DFT results

When VMo11 (Immm) is calculated with DFT-r2SCAN, the C11 is 423 GPa, the C12 is 158 GPa, the C13 is 220 GPa, the C22 is 487 GPa, the C23 is 156 GPa and the C33 is 424 GPa.